Computed values

Compound & Symmetry & System & Theory & Remark & Result \\
\hline
HP2-SiS2 & P21/c & P on Si's site, site 4e at 0.2 0.13 0.66, in the growth that favours it most & r2SCAN with HSE06 band edges & - & ΔH_f (E_F = E_VBM + E_g/2) 0.66 eV \\
HfSiO4 & I41/amd & Ti on Hf's site next to a vacancy of Hf & HSE06 hybrid DFT & Ti_Hf–v_Hf(-4) may not be converged; Ti_Hf–v_Hf(-5) may not be converged & transition level ε(4-/5-) measured from the VBM 5.55 eV; transition level ε(4-/5-) measured down from the CBM 1.69 eV \\
half-Heusler TbNiSb & F-43m & (111) surface, ending in Sb over Ni, from the bulk band edges & HSE06 hybrid DFT & 4f levels left out & ionization potential 5.13 eV \\
rhombohedral TiBaO3 & R3m & Ni_i & DD-RSH-CAM & further charges may be stable & transition level ε(4+/3+) measured from the VBM 0.48 eV; transition level ε(4+/3+) measured down from the CBM 4.74 eV; transition level ε(3+/2+) measured from the VBM 1.30 eV; transition level ε(3+/2+) measured down from the CBM 3.93 eV; transition level ε(2+/+) measured from the VBM 3.44 eV; transition level ε(2+/+) measured down from the CBM 1.78 eV \\
La3GaO6 & Cmc21 & - & r2SCAN with HSE06 band edges & - & p-type doping limit above the VBM 1.11 eV; n-type doping limit below the CBM 0.97 eV \\
AgMg2GaS4 (silver magnesium gallium sulfide) & I-42m & (110) surface plane, outermost layer AgGaS2, subsurface S, from the bulk band edges & HSE06 hybrid DFT & - & ionization potential 6.99 eV \\
B2 AuHo & - & (111) surface plane, outermost layer Au, subsurface Ho & r2SCAN meta-GGA & - & work function 3.55 eV \\
Heusler Co2FeGe & Fm-3m & (100) surface, ending in half a plane of FeGe over 2 Co & r2SCAN meta-GGA & - & Fe surface-atom displacement along the outward normal, referenced to the slab center -0.18 angstrom; Ge surface-atom displacement along the outward normal, referenced to the slab center -0.14 angstrom \\
AgGa2AsSe2 & I-4m2 & As on Se's site, in the growth that favours it most & r2SCAN+rVV10 with HSE06 band edges & further charges may be stable & ΔH_f (E_F = E_VBM + E_g/2) 0.45 eV \\
Ag2CdSnTe2Se2 & Fmm2 & (010) surface, ending in half a plane of Ag2Te2 over CdSnSe2 & r2SCAN+rVV10 & - & directionally averaged tensile surface stress 0.4 N/m \\
Ti4P3 (titanium phosphide) & I-43d & (100) surface plane, outermost layer half a plane of P, subsurface 2 Ti & r2SCAN meta-GGA & - & P surface-atom displacement along the outward normal, referenced to the slab center 0.03 angstrom \\
h-BN & P63/mmc & Be on B's site next to C on N's site & HSE06 hybrid DFT & - & transition level ε(+/0) measured from the VBM 0.26 eV; transition level ε(+/0) measured down from the CBM 5.29 eV; transition level ε(0/-) measured from the VBM 1.87 eV; transition level ε(0/-) measured down from the CBM 3.68 eV; transition level ε(-/2-) measured from the VBM 3.49 eV; transition level ε(-/2-) measured down from the CBM 2.06 eV \\
HgZnSe2 (mercury zinc selenide) & I-42d & Hg_i, growth conditions giving the lowest defect formation energy & r2SCAN+rVV10 with HSE06 band edges & further charges may be stable & ΔH_f (E_F = E_VBM + E_g/2) 1.43 eV \\
defect chalcopyrite ZnGa2S4 & I-4 & S on Ga's site, site 2c at 0 0.5 0.25 & HSE06 hybrid DFT & further charges may be stable & transition level ε(3+/+) measured from the VBM 0.30 eV; transition level ε(3+/+) measured down from the CBM 3.24 eV; transition level ε(+/0) measured from the VBM 0.98 eV; transition level ε(+/0) measured down from the CBM 2.56 eV; transition level ε(0/-) measured from the VBM 1.77 eV; transition level ε(0/-) measured down from the CBM 1.77 eV \\
URuSb2 (uranium ruthenium antimonide) & P4/nmm & (100) surface plane, outermost layer URuSb2, subsurface URuSb2 & r2SCAN meta-GGA & - & work function 4.01 eV \\
NbN0.5S0.5 & P-6m2 & random mixed crystal & r2SCAN meta-GGA & - & E_f -0.99 eV atom⁻¹ \\